When a Zn atom (bonded to 4 O; 2.62 Å from the defect) at interstitial H (charge -1; as a hydroxyl; nearest metals Zn at 2.6 Å, Zn at 2.6 Å, Zn at 2.6 Å, Ga at 2.7 Å and Zn at 2.7 Å) in amorphous In-Ga-Zn-O (In:Ga:Zn = 1:3:6) is calculated with LAK on r²SCAN geometries (remark: such values missed their lab check; a learned potential made the glass; metals trap two of the electrons, and in HSE06 such forms are almost never as stable as charge +1; includes a lasting rearrangement of the glass), the QCC C_Q for Zn-67 is -24.0 MHz.

We ran LAK on r²SCAN geometries on a Zn atom (bonded to 4 O; 3.58 Å from the defect) at an O vacancy holding one H (charge -1; as H on metal; the missing O was bonded to 1 In and 3 Zn; nearest metals Zn at 1.7 Å, Zn at 1.9 Å, Zn at 2.0 Å, In at 2.4 Å and Zn at 3.6 Å) in amorphous In-Ga-Zn-O (In:Ga:Zn = 1:1:4) (remark: such values missed their lab check; a learned potential made the glass; it may ionize in a larger cell; metals trap two of the electrons, and in HSE06 such forms are almost never as stable as charge +1; includes a lasting rearrangement of the glass) and found that its QCC C_Q for Zn-67 is 19.8 MHz.

We ran r²SCAN on a Zn atom (bonded to 4 O; 3.97 Å from the defect) at an O vacancy (charge +2; the missing O was bonded to 3 In and 1 Zn; nearest metals Zn at 2.1 Å, In at 2.4 Å, In at 2.5 Å, In at 3.0 Å and Zn at 3.7 Å) in non-crystalline In-Zn oxide of metal composition In:Zn = 2:1 (remark: such values missed their lab check; a learned potential made the glass; includes a lasting rearrangement of the glass) and found that its QCC C_Q for Zn-67 is 24.0 MHz and its asymmetry parameter of the nuclear quadrupole interaction is 0.57.

We ran HSE06 on r²SCAN geometries on a Zn atom (neighbours O at 1.86, 1.93, 2.15 and 2.16 Å; nearest metal Zn at 2.81 Å; 3.08 Å from the defect) at interstitial H (charge +1; as a hydroxyl; nearest metals Zn at 2.4 Å, Ga at 2.4 Å, Zn at 2.5 Å, Zn at 2.7 Å and Ga at 2.9 Å) in non-crystalline Ga-Zn oxide of metal composition Ga:Zn = 1:2 (remark: such values missed their lab check; a learned potential made the glass) and found that its QCC C_Q for Zn-67 is -37.1 MHz and its asymmetry parameter of the nuclear quadrupole interaction is 0.21.

We ran r²SCAN on a Zn atom (bonded to 4 O; 3.38 Å from the defect) at an O vacancy holding one H (charge +1; as H on metal; the missing O was bonded to 2 Ga and 1 Zn; nearest metals Ga at 1.9 Å, Ga at 2.0 Å, Zn at 2.6 Å, Zn at 3.0 Å and Zn at 3.4 Å) in non-crystalline Ga-Zn oxide of metal composition Ga:Zn = 1:5 (remark: such values missed their lab check; a learned potential made the glass) and found that its QCC C_Q for Zn-67 is 19.4 MHz and its asymmetry parameter of the nuclear quadrupole interaction is 0.48.

When a Zn atom (bonded to 4 O; to 5 O without the defect; 2.37 Å from the defect) at an O vacancy (charge 0; the missing O was bonded to 2 In and 1 Zn; nearest metals In at 1.7 Å, In at 2.2 Å, Zn at 2.4 Å, In at 3.0 Å and In at 3.1 Å) in amorphous In-Ga-Zn-O (In:Ga:Zn = 2:1:3) is calculated with LAK on r²SCAN geometries (remark: such values missed their lab check; a learned potential made the glass; the sign means little, as η is near 1), the QCC C_Q for Zn-67 is 37.8 MHz.

We ran r²SCAN on a Zn atom (bonded to 4 O; 3.99 Å from the defect) (the lower in coupling of 2 such) at interstitial H (charge -1; as H on metal; nearest metals Ga at 1.6 Å, In at 2.2 Å, Zn at 2.6 Å, Zn at 2.7 Å and Ga at 3.6 Å) in amorphous In-Ga-Zn-O (In:Ga:Zn = 1:1:2) (remark: such values missed their lab check; a learned potential made the glass; usually not the lowest form at this charge; includes a lasting rearrangement of the glass) and found that its QCC C_Q for Zn-67 is -19.7 MHz and its asymmetry parameter of the nuclear quadrupole interaction is 0.79.

When a Zn atom (bonded to 4 O; 3.48 Å from the defect) at interstitial H (charge -1; as a hydroxyl; nearest metals In at 2.5 Å, In at 2.5 Å, Zn at 2.5 Å, In at 2.6 Å and In at 2.7 Å) in amorphous In-Ga-Zn-O (In:Ga:Zn = 5:1:3) is calculated with r²SCAN (remark: such values missed their lab check; a learned potential made the glass; it may ionize in a larger cell; metals trap two of the electrons, and in HSE06 such forms are almost never as stable as charge +1; includes a lasting rearrangement of the glass; the sign means little, as η is near 1), the QCC C_Q for Zn-67 is -20.2 MHz and the asymmetry parameter of the nuclear quadrupole interaction is 0.97.

We ran r²SCAN on a Zn atom (bonded to 4 O; 3.18 Å from the defect) at an O vacancy holding one H (charge +1; as H on metal; the missing O was bonded to 2 Ga and 1 Zn; nearest metals Ga at 2.1 Å, Zn at 2.4 Å, Ga at 2.5 Å, Ga at 2.6 Å and Zn at 3.2 Å) in non-crystalline Ga-Zn oxide of metal composition Ga:Zn = 2:1 (remark: such values missed their lab check; a learned potential made the glass) and found that its QCC C_Q for Zn-67 is -15.3 MHz and its asymmetry parameter of the nuclear quadrupole interaction is 0.41.

When a Zn atom (bonded to 4 O; 3.37 Å from the defect) at interstitial H (charge -1; as a hydroxyl; nearest metals Ga at 2.4 Å, Ga at 2.5 Å, In at 2.6 Å, In at 2.9 Å and Ga at 3.3 Å) in amorphous In-Ga-Zn oxide (In:Ga:Zn = 3:2:1) is calculated with LAK on r²SCAN geometries (remark: such values missed their lab check; a learned potential made the glass; metals trap two of the electrons, and in HSE06 such forms are almost never as stable as charge +1), the QCC C_Q for Zn-67 is 29.6 MHz.

When a Zn atom (bonded to 4 O at 1.94 to 2.05 Å) (the lower in coupling of 2 such) in amorphous In-Ga-Zn-O (In:Ga:Zn = 5:1:6) (quenched sample no. 6, free of defects) is calculated with r²SCAN with semicore states (remark: such values missed their lab check; a learned potential made the glass), the QCC C_Q for Zn-67 is 20.5 MHz.

When a Zn atom (bonded to 4 O; 2.72 Å from the defect) at an O vacancy with one H 3.6 Å away (charge -1; as H on metal; the missing O was bonded to 1 In and 3 Zn; the metals nearest to the vacant site are In at 2.0 Å, Zn at 2.1 Å, In at 2.4 Å, In at 2.6 Å and Zn at 3.1 Å) in non-crystalline In-Zn oxide of metal composition In:Zn = 1:1 is calculated with LAK on r²SCAN geometries (remark: such values missed their lab check; a learned potential made the glass; it may ionize in a larger cell; metals trap two of the electrons, and in HSE06 such forms are almost never as stable as charge +1), the QCC C_Q for Zn-67 is 19.0 MHz.

We ran r²SCAN on a Zn atom (bonded to 4 O; 3.82 Å from the defect) at an O vacancy holding two H (charge +2; as one H on metal and a hydroxyl; the missing O was bonded to 4 Zn; nearest metals Zn at 1.9 Å, Zn at 2.0 Å, Zn at 2.2 Å, Zn at 2.4 Å and Zn at 2.7 Å) in non-crystalline In-Zn oxide of metal composition In:Zn = 1:5 (remark: such values missed their lab check; a learned potential made the glass) and found that its QCC C_Q for Zn-67 is 37.3 MHz and its asymmetry parameter of the nuclear quadrupole interaction is 0.28.

When a Zn atom (bonded to 3 O; to 4 O without the defect; 2.61 Å from the defect) at an O vacancy holding one H (charge +1; as H on metal; the missing O was bonded to 3 In and 1 Zn; nearest metals In at 2.0 Å, In at 2.3 Å, Zn at 2.6 Å, In at 2.7 Å and In at 3.6 Å) in non-crystalline In-Zn oxide of metal composition In:Zn = 1:3 is calculated with r²SCAN (remark: such values missed their lab check; a learned potential made the glass), the QCC C_Q for Zn-67 is 37.7 MHz and the asymmetry parameter of the nuclear quadrupole interaction is 0.77.

When a Zn atom (bonded to 4 O; 3.99 Å from the defect) at an O vacancy (charge 0; the missing O was bonded to 2 Ga and 1 Zn; nearest metals Ga at 1.6 Å, Zn at 1.7 Å, Ga at 2.8 Å, Zn at 3.0 Å and Ga at 3.2 Å) in amorphous Ga-Zn oxide (Ga:Zn = 1:1) is calculated with LAK on r²SCAN geometries (remark: such values missed their lab check; a learned potential made the glass), the QCC C_Q for Zn-67 is 36.3 MHz.

We ran HSE06 on r²SCAN geometries on a Zn atom (bonded to 4 O; 2.55 Å from the defect) at an O vacancy with one H 2.2 Å away (charge -1; as H on metal; the missing O was bonded to 1 In, 1 Ga and 1 Zn; the metals nearest to the vacant site are In at 1.6 Å, Ga at 1.7 Å, Zn at 2.5 Å, Zn at 2.7 Å and Ga at 3.7 Å) in amorphous InGaZnO4 (remark: such values missed their lab check; a learned potential made the glass; metals trap two of the electrons, and in HSE06 such forms are almost never as stable as charge +1) and found that its QCC C_Q for Zn-67 is 35.2 MHz.

When a Zn atom (with a share of the trapped electrons; neighbours O at 1.94, 2.05 and 2.31 Å; nearest metal Ga at 2.49 Å; 3.03 Å from the defect) at interstitial H (charge -1; as a hydroxyl; nearest metals Ga at 2.4 Å, Ga at 2.5 Å, Ga at 2.5 Å, Ga at 2.6 Å and Zn at 2.6 Å) in non-crystalline Ga-Zn oxide of metal composition Ga:Zn = 5:1 is calculated with HSE06 on r²SCAN geometries (remark: such values missed their lab check; a learned potential made the glass; metals trap two of the electrons; includes a lasting rearrangement of the glass), the QCC C_Q for Zn-67 is 31.3 MHz and the asymmetry parameter of the nuclear quadrupole interaction is 0.60.

We ran r²SCAN on a Zn atom (bonded to 4 O; 2.60 Å from the defect) at an O vacancy holding two H (charge 0; as two H on metals; the missing O was bonded to 1 In and 3 Zn; nearest metals Zn at 1.8 Å, In at 1.8 Å, Zn at 2.2 Å, Zn at 2.7 Å and In at 3.2 Å) in amorphous In-Zn oxide (In:Zn = 1:2) (remark: such values missed their lab check; a learned potential made the glass) and found that its QCC C_Q for Zn-67 is -14.5 MHz and its asymmetry parameter of the nuclear quadrupole interaction is 0.68.

When a Zn atom (bonded to 5 O; 3.83 Å from the defect) at interstitial H (charge -1; as H on metal; nearest metals Ga at 1.6 Å, Ga at 1.8 Å, Ga at 2.8 Å, In at 3.0 Å and Ga at 3.2 Å) in amorphous In-Ga-Zn-O (In:Ga:Zn = 1:2:1) is calculated with r²SCAN (remark: such values missed their lab check; a learned potential made the glass; usually not the lowest form at this charge), the QCC C_Q for Zn-67 is 18.5 MHz and the asymmetry parameter of the nuclear quadrupole interaction is 0.22.

When a Zn atom (bonded to 4 O; 3.95 Å from the defect) at interstitial H (charge -1; as H on metal; nearest metals In at 1.9 Å, In at 2.0 Å, Zn at 2.3 Å, Zn at 2.8 Å and In at 3.2 Å) in amorphous In-Ga-Zn oxide (In:Ga:Zn = 3:1:2) is calculated with HSE06 on r²SCAN geometries (remark: such values missed their lab check; a learned potential made the glass; usually not the lowest form at this charge), the QCC C_Q for Zn-67 is -28.3 MHz.

We ran LAK on r²SCAN geometries on a Zn atom (bonded to 4 O; 2.98 Å from the defect) at an O vacancy holding two H (charge 0; as two H on metals; the missing O was bonded to 3 In and 1 Zn; nearest metals In at 2.1 Å, In at 2.1 Å, Zn at 2.3 Å, In at 2.5 Å and Zn at 2.9 Å) in amorphous In-Ga-Zn oxide (In:Ga:Zn = 3:1:1) (remark: such values missed their lab check; a learned potential made the glass) and found that its QCC C_Q for Zn-67 is 18.3 MHz.

We ran r²SCAN on a Zn atom (bonded to 5 O; to 4 O without the defect; 3.32 Å from the defect) at interstitial H (charge -1; as a hydroxyl; nearest metals In at 2.7 Å, In at 2.7 Å, In at 2.9 Å, In at 3.3 Å and In at 3.3 Å) in non-crystalline In-Zn oxide of metal composition In:Zn = 5:1 (remark: such values missed their lab check; a learned potential made the glass; metals trap two of the electrons, and in HSE06 such forms are almost never as stable as charge +1; includes a lasting rearrangement of the glass) and found that its QCC C_Q for Zn-67 is 13.6 MHz and its asymmetry parameter of the nuclear quadrupole interaction is 0.71.